DFT results

Within PBEsol, cubic TaNiCu4 in F-43m, cubic is found to have a lowest Γ-point phonon frequency excluding acoustic modes (imaginary reported as negative) of 86.04 cm⁻¹.
Within r2SCAN+D3(BJ), monoclinic Mo3S4SeTe in Cm, monoclinic (under 6 GPa pressure) (remark: without LO-TO splitting) is found to have a highest optical phonon frequency at Γ of 455 cm⁻¹.
rhombohedral Ge7S2Se2Te3 in R-3m, rhombohedral was studied in PBEsol, where its formation energy from the elements equals -0.2 eV atom⁻¹.
Within r²SCAN, orthorhombic AgSn2 in Pnnm, orthorhombic is found to have a mean density of states in a window of roughly ±0.2 eV centred on E_F of 0.386 states/eV per atom.
Within LDA, TaWMo3 in I4mm is found to have a mean density of states in a window of roughly ±0.2 eV centred on E_F of 0.398 states/eV per atom.
Within HSE06, tetragonal Mg2Y6Ga3Si in I4mm, tetragonal ((001) in-plane biaxial strain of -2.4%) is found to have a mean density of states in a window of roughly ±0.4 eV centred on E_F of 0.475 states/eV per atom, an energy relative to the unstrained structure of 7.705 meV per atom and an average in-plane stress (tensile positive) of -1.897 GPa.
Within HSE06, tetragonal MgAu5As in P4/mmm, tetragonal (remark: without LO-TO splitting) is found to have a highest optical phonon frequency at Γ of 223 cm⁻¹.
Within r²SCAN, hexagonal ordered Mg0.5Zn0.5O in P-6m2, hexagonal (under 2 GPa pressure) is found to have an atomic volume of 11 Å3/atom.
trigonal Ru2NiAl3 in P-3m1, trigonal ((0001) in-plane biaxial strain of +4.5%) was studied in LDA (remark: without LO-TO splitting), where its highest optical phonon frequency at Γ equals 391 cm⁻¹.
monoclinic Pt2Cu3 in C2/m, monoclinic was studied in EAM (force field), where its atomic volume equals 12 Å3/atom.
Within r²SCAN, TaNbV4 in F-43m (on the lattice of ZrNbV4) is found to have a lowest Γ-point phonon frequency excluding acoustic modes (imaginary reported as negative) of 136.8 cm⁻¹.
half-Heusler HfPtGe in F-43m (+0.8% biaxial strain in the (111) plane) was studied in PBEsol, where its energy relative to the unstrained structure equals 1.853 meV per atom and its average in-plane stress (tensile positive) equals 2.309 GPa.
Within r²SCAN, tetragonal ordered Hf0.5Ti0.5O2 in I41/amd, tetragonal is found to have an elastic stiffness constant C44 of 20.27 GPa, a frequency of the highest optical mode at Γ in the computed cell of 929.8 cm⁻¹, a Poisson's ratio from the Hill-averaged bulk and shear moduli of 0.395, a longitudinal wave speed c_L in a polycrystal of 6.476 km/s, a v_t (polycrystal) of 2.702 km/s and a Debye temperature from elastic constants of 396.8 K.
tetragonal ordered Mg0.25Cd0.25Hg0.5Te in I-42m, tetragonal was studied in r2SCAN+SOC, where its calculated E_g equals 0.5 eV.
Within r²SCAN, hexagonal KGaSi in P-6m2, hexagonal is found to have an atomic volume of 27 Å3/atom.
Within SevenNet-l3i5 (machine-learned potential), TiTaCu in P4/nmm (at 3 GPa) is found to have an atomic volume of 16 Å3/atom.